We ran r2SCAN+rVV10 on W_3 on the (101) face of α-cristobalite SiO2, single silanol number 4.9 OH/nm² (most stable cluster geometry obtained, surface reaction not included) (remark: this method missed its lab check; may include a change of the surface itself; rests on an intact structure that is metastable against reacting with the surface) and found that its energy to remove one atom from the cluster as an isolated adatom is 4.60 eV.
We ran r2SCAN+rVV10 on a cluster of 3 W atoms on adsorbate-free Si(100) in the p(2×2) buckled-dimer reconstruction (most stable cluster geometry obtained, surface reaction not included) (remark: this method missed its lab check; may include a change of the surface itself; an atom lies within the surface; rests on an intact structure that is metastable against reacting with the surface) and found that its energy to remove one atom from the cluster as an isolated adatom is 0.65 eV.
When Ti4 cluster adsorbed on monolayer WS2 (most stable cluster geometry obtained, surface reaction not included) is calculated with rev-vdW-DF2 (remark: the same calculation in r2SCAN+rVV10 missed its lab check; rests on an intact structure that is metastable against reacting with the surface), the energy to remove one atom from the cluster as an isolated adatom is 1.13 eV and the energy cost of dividing into two surface-bound clusters with 2 and 2 atoms is 2.85 eV.
When a 6-atom Cu cluster on bare GaAs(110) (lowest form found, unreacted with the surface) is calculated with r2SCAN+rVV10 (remark: this method missed its lab check; may include a change of the surface itself; an atom lies within the surface; a larger cell may hold a lower, longer shape; rests on an intact structure that is metastable against reacting with the surface), the energy to remove one atom from the cluster as an isolated adatom is 0.65 eV.
When a 3-atom Zn cluster on bare TiN(111), ending in Ti (lowest form found, unreacted with the surface) is calculated with RPBE (remark: the same calculation in r2SCAN+rVV10 missed its lab check; the program warned about an electronic state; the slab's magnetism may be an artefact), the energy to remove one atom from the cluster as an isolated adatom is 0.15 eV.
When Ag5 cluster adsorbed on the bare WC(0001) surface with W termination (most stable cluster geometry obtained, surface reaction not included) is calculated with r2SCAN+rVV10 (remark: this method missed its lab check; a larger cell may hold a lower, longer shape), the energy to remove one atom from the cluster as an isolated adatom is 0.12 eV.
We ran rev-vdW-DF2 on W_5 on hydroxylated α-Al2O3(0001) (15.3 bridging OH nm⁻²) (most stable cluster geometry obtained, surface reaction not included) (remark: the same calculation in r2SCAN+rVV10 missed its lab check; may include a change of the surface itself; rests on an intact structure that is metastable against reacting with the surface) and found that its energy to remove one atom from the cluster as an isolated adatom is 5.92 eV.
We ran DFT (PBEsol) on a 3-atom Ir cluster on monolayer WSe2 (lowest form found, unreacted with the surface) (remark: the same calculation in r2SCAN+rVV10 missed its lab check; rests on an intact structure that is metastable against reacting with the surface) and found that its energy to remove one atom from the cluster as an isolated adatom is 2.41 eV.
We ran DFT (PBEsol) on a supported Ru_4 cluster on bare RuO2(110) (most stable cluster geometry obtained, surface reaction not included) (remark: the same calculation in r2SCAN+rVV10 missed its lab check; rests on an intact structure that is metastable against reacting with the surface; the slab's magnetism may be an artefact) and found that its energy to remove one atom from the cluster as an isolated adatom is 1.88 eV and its energy cost of dividing into two surface-bound clusters with 2 and 2 atoms is 2.02 eV.
We ran DFT (PBEsol) on Au_6 cluster on the clean distorted cubic TaN(100) surface (most stable cluster geometry obtained, surface reaction not included) (remark: the same calculation in r2SCAN+rVV10 missed its lab check; the thin slab's layers came apart, and that gain counts as binding; a larger cell may hold a lower, longer shape; a soft, vacancy-free slab, unlike the real crystal) and found that its energy to remove one atom from the cluster as an isolated adatom is 0.39 eV and its energy cost of dividing into two surface-bound clusters with 4 and 2 atoms is 0.66 eV.
When a 6-atom Pd cluster on Cu(100) (lowest form found, unreacted with the surface) is calculated with RPBE (remark: the same calculation in r2SCAN+rVV10 missed its lab check; a larger cell may hold a lower, longer shape; rests on an intact structure that is metastable against reacting with the surface), the energy to remove one atom from the cluster as an isolated adatom is 0.35 eV.
We ran RPBE on a supported Ti_6 cluster on bare TiC(100) (most stable cluster geometry obtained, surface reaction not included) (remark: the same calculation in r2SCAN+rVV10 missed its lab check; a larger cell may hold a lower, longer shape; rests on an intact structure that is metastable against reacting with the surface; the program warned about an electronic state) and found that its energy to remove one atom from the cluster as an isolated adatom is 0.68 eV.
When Ru4 cluster adsorbed on clean alpha-MoO3(010) (most stable cluster geometry obtained, surface reaction not included) is calculated with DFT (PBEsol) (remark: the same calculation in r2SCAN+rVV10 missed its lab check; an atom lies within the surface), the energy to remove one atom from the cluster as an isolated adatom is 1.35 eV.
We ran rev-vdW-DF2 on a 6-atom Cu cluster on bare Si0.5Ge0.5(100), with buckled dimers (p(2×2)) (most stable cluster geometry obtained, surface reaction not included) (remark: the same calculation in r2SCAN+rVV10 missed its lab check; an atom lies within the surface; rests on an intact structure that is metastable against reacting with the surface; a cluster reacted with the surface in this method) and found that its energy to remove one atom from the cluster as an isolated adatom is 0.80 eV.
We ran RPBE on a supported In_6 cluster on bare ZrN(100) (most stable cluster geometry obtained, surface reaction not included) (remark: the same calculation in r2SCAN+rVV10 missed its lab check; the program warned about an electronic state) and found that its energy to remove one atom from the cluster as an isolated adatom is 0.41 eV.
We ran RPBE on Fe_5 cluster adsorbed on Ru(0001) (most stable cluster geometry obtained, surface reaction not included) (remark: the same calculation in r2SCAN+rVV10 missed its lab check; a larger cell may hold a lower, longer shape; its magnetic state differs between methods) and found that its energy to remove one atom from the cluster as an isolated adatom is 0.33 eV.